Simulation summary

According to PBEsol, migration of the complex of substitutional Cu and a vacancy on Ru sites along the Σ3 (112) symmetric tilt grain boundary about [1-10] in CsCl-structured RuAl (remark: not checked against measurements; a path might leave an antisite behind) has a migration barrier Em, [11-1] direction of 3.00 eV, a lowest-direction migration energy relative to bulk of 0.05 eV and a migration barrier in the easiest direction minus the bulk's, plus the segregation energy of -0.30 eV. According to HSE06 on r2SCAN geometries, cubic SrTiO3 (Pm-3m) with a 12.5% Y fraction on the Sr sublattice (2.1×10²¹ cm⁻³) (periodically repeated neutral dopants, lattice constants fixed at the undoped r2SCAN values, no SOC) (remark: this method missed its lab check; forms that distort the whole host were lower) has an optical effective mass for the same electron doping modeled by a rigid Fermi-level shift in the undoped host of 0.729 m_0 and a ħω_p (unscreened, undoped host in the RBA, equal electron density) of 1.99 eV. At the optB88-vdW//rev-vdW-DF2 level, H2 on Si-terminated IrSi(011) (cell axes b < a < c) pre-covered with 8.9 Cl/nm² (1.57 nm² of surface per periodic cell) (remark: the same calculation in rev-vdW-DF2 missed its lab check on clean surfaces; it binds differently on the clean surface) shows a ΔΔE_ads vs. clean surface (positive = weaker binding) of 0.06 eV. According to r2SCAN ΔSCF on r2SCAN+rVV10 geometries, an O atom (bonded to H and C, and to Si of the surface) of intact adsorbed MeOH on clean hexagonal 4H-SiC(11-20) (adsorbed at a surface density of 0.93 × 10¹⁴ per cm²) (remark: not checked against measurements; at best metastable, as a reacted form is lower) has an O 1s BE shift from O bonded to H and C in methanol vapor of 0.14 eV, an initial-state part of the O 1s shift (relative to O bonded to H and C in gaseous MeOH) of 2.97 eV and a final-state (screening) part of the O 1s shift (relative to O bonded to H and C in gaseous MeOH) of -2.83 eV. At the DD-r2SCAN level, C at the O position (C_O) in monoclinic ZrO2 [P21/c, No. 14] (at the O site with 3 Zr neighbors (average distance 2.09 Å), spin moment 1 μB in the +3 charge state and 2 μB in the +2 charge state) (remark: it has rearranged away from the named sites; one charge is never the lowest (negative U); the spin is unsure; the carrier changes its orbital on the way; one vibration describes it poorly; from an extrapolated curve; such barriers missed their lab check, and real ones can be far lower) shows a Marcus barrier height for electron trapping at the defect with charge +3 of 0.00 eV. At the optB88-vdW on rev-vdW-DF2 geometries level, an ordered monolayer of the carboxylic acid C9H18O2 (R-COOH → RCOO* + ½ H2, R = octyl) on bare Rh(111) substrate (1-molecule cell, 4.02 molecules/nm²) (remark: not checked against measurements) shows a reaction energy per molecule relative to the uncoated surface and gas-phase molecules (negative = favorable) of -1.81 eV. At the r2SCAN level, a Zn atom (bonded to 4 O; to 5 O without the defect; 3.95 Å from the defect) at an O vacancy holding one H (charge -1; as H on metal; the missing O was bonded to 2 In and 2 Zn; nearest metals Zn at 1.9 Å, In at 2.1 Å, Zn at 2.4 Å, In at 2.5 Å and Zn at 2.9 Å) in amorphous ternary oxide containing indium and zinc in a mole ratio of 1 to 2 (remark: not checked against measurements; a learned potential made the glass; it may ionize in a larger cell; metals trap two of the electrons, and in HSE06 such forms are almost never as stable as charge +1; includes a lasting rearrangement of the glass; without the cell's charged background, about 0.2 eV higher per unit of positive charge; with the core hole its sign may differ) shows an initial-state Zn 1s core-level shift (CLS) from the mean Zn binding energy in the defect-free film of -0.28 eV and a ΔEB(Zn 1s, initial state) with respect to the same site in the defect-free cell of -0.04 eV. At the rev-vdW-DF2 level, the decomposition of SiH3Cl* to SiH3* + Cl* over silicon-terminated NbSi2(10-12) with preadsorbed iodine (5.2 atoms/nm²) (1.53 nm² of surface per periodic cell) (remark: this method missed its lab check on clean surfaces' barriers; the saddle has no imaginary mode on a rigid slab; the surface itself rearranges; the layer rearranges into a higher form than its reference, and a lower one may exist; it binds differently on the clean surface) shows a transition-state destabilization relative to the clean surface, both energies referenced to the gas (positive = less stable) of 0.62 eV. At the r2SCAN-D4//ωB97X-D3(BJ) (ωB97X-V for some structures) level, the homogeneous gas-phase protolytic reaction between WHBr4 and H2 producing WH2Br3 and HBr (remark: the same calculation in ωB97M-V missed its lab check on activation energies; the saddle lies below the separated products; strong spin-orbit coupling is left out) shows a 298 K activation enthalpy for the doublet channel measured from the separated-reactant asymptote of 77.9 kJ/mol. According to harmonic transition-state theory on rev-vdW-DF2, the reaction Ni(CH2CHCH2)(Cp)* → Ni(CH2CHCH)(Cp)* + H* on Ni/Si-terminated NiSi(111) precovered with 2.6 N(CH3)2 per nm² (1.16 nm² of surface per periodic cell) (remark: this method missed its lab check on clean surfaces' barriers; the layer rearranges into a higher form than its reference, and a lower one may exist; the barrier may be too low, as DFT didn't follow the whole path; any barrier to entering the layer is left out; may be too fast, as any rise to the separated fragments isn't counted) has a base-10 logarithm of the reaction probability per incident gas molecule at 300 °C, if not blocked by the layer of -3.7. At the r2SCAN+rVV10 level, the (10-10) surface of α (corundum, R-3c) Ga2O3 (μ_H2O − E_H2O(gas) = -1.5 eV at 0 K, lowest-energy termination among those considered) (remark: this method missed its lab check) shows a γs of 1.75 J/m². At the r2SCAN+rVV10 on rescaled r2SCAN geometries level, interstitial N in W2C [P-31m] (another low site, N next to 6 W and 1 C, host C displaced off the lattice sites, 2.02 Å from the nearest ideal W site) (remark: not checked against measurements; the lowest interstitial has a host atom off its site, which may take a high barrier to reach) shows an energy relative to r2SCAN's most stable site (N next to 6 W, host C displaced off the lattice sites), without zero-point energy of 0.04 eV.